Compound & Symmetry & Case & Theory & Remark & Surface energy σ [J/m^2] \\
\hline
Al₃Ru₄Ta (113) & P4/mmm & - & r²SCAN & - & 2.8 \\
GaCu₆Ge (303̄1) & P6̄m2 & - & r²SCAN & - & 1.3 \\
SnIn₂MgN₄ (110) & Pc & - & r2SCAN+rVV10 & may be polar & 1.8 \\
CuAlHf2N4 & P3m1 & (0001) surface & r²SCAN & may be polar & 1.9 \\
perovskite ScSmO₃ (012) & - & - & r²SCAN & - & 1.6 \\
HoScOs4 & P63mc & (10-13) surface & r²SCAN & - & 2.4 \\
CuLuSe₂ (101) & C2/m & - & r²SCAN & - & 0.4 \\
Sc3HfHgB7 & P-31m & (0001) surface & r²SCAN & - & 0.7 \\
Ti₅N₂ (310) & C2/c & - & r²SCAN & - & 2.5 \\
Th₂NS (101̄4) & R3̄m & - & r²SCAN & - & 1.1 \\
Co₂MnSc (111) & Fm3̄m & - & r²SCAN & - & 2.0 \\
K2Hf3Pd9As3P4 & P-6 & (10-10) surface & r2SCAN+rVV10 & - & 0.9 \\
CaHfN2 & R-3m & (10-14) surface & r²SCAN & - & 1.1 \\
TaAl₃O₇ (2̄41) & P1̄ & - & r²SCAN & - & 0.9 \\
Mo₉Hf₇Si₈ (111) & Pm & - & r²SCAN & - & 2.5 \\
KTiO₄H₃ (100) & P2₁3 & - & r²SCAN & perhaps lowered by a distortion & 0.2 \\
AlPtSi (331) & F4̄3m & - & r²SCAN & - & 1.5 \\
PdP₄F₁₂ (210) & I4̄3m & - & r2SCAN+rVV10 & - & 0.1 \\
Cu₂KPS₄ (001) & Pbcm & - & r²SCAN & may be polar & 0.5 \\
Bi₂CuSbO₁₀Te₂ (010) & P1̄ & - & r²SCAN & - & 0.4 \\
Be₃CdTe₄ (100) & P4̄3m & - & r2SCAN+rVV10 & - & 0.6 \\
perovskite TiYO₃ (010) & Pnma & - & r²SCAN & - & 1.3 \\
AuMgTe₂ (0001) & P3̄m1 & - & r2SCAN+rVV10 & perhaps lowered by a distortion & 0.2 \\
Cs2(SH)(SeH) & P42/m & (121) surface & r2SCAN+rVV10 & - & 0.2 \\